DFT results

* La2FeZnO6 (space group R-3), at 10 GPa: r2SCAN meta-GGA (remark: doubtful) lowest optical phonon at the zone centre (negative if imaginary) 31.90 cm⁻¹
* Cu₃O (space group #162), at 6 GPa: HSE06 hybrid DFT lowest optical phonon at the zone centre (negative if imaginary) 106.5 cm⁻¹
* D022 NbPd3 (space group I4/mmm), -0.5% biaxial strain in the (110) plane: r2SCAN meta-GGA (remark: without LO-TO splitting) highest zone-center phonon 214 cm-1
* Lu₂ZnTiO₆ (space group #148), lattice parameters set to La₂ZnTiO₆ values: B1WC computed band gap 4.6 eV
* K₂CdSiSe₄ (space group #82): r2SCAN meta-GGA density 3.700 g/cm³, mean distance to the nearest neighbour 2.600 Å, lattice constant a 7.493 Å, lattice constant c 8.546 Å, mean distance from the K site to its 4 nearest neighbours 3.365 Å
* PbSn₄Se₅ (space group #12): DFT (PBEsol) lowest optical phonon at the zone centre (negative if imaginary) 29.55 cm⁻¹
* CaPdIn₅ (space group #123): HSE06 hybrid DFT density of states within about 0.2 eV of the Fermi level 0.324 states/eV per atom
* YAuSe2 (space group R-3m): SCAN+rVV10 hole mass (harmonic mean over directions) 0.409 m_e